Formula  Case  Functional  Remark  Kinetic energy of the slab (at 490.4 fs) [eV]
bare (100) face of Si with tilted dimers in p(2×2) periodicity  one impact of a neutral 50 eV Ar atom, 55° off-normal incidence, trajectory 0.80 Å from an outermost Si and 1.31 Å from Si 1.4 Å beneath the top, 0 K substrate, depths referenced to the uppermost host atom, positive downward, negative above it  r2SCAN molecular dynamics  one trajectory, not a mean  4.42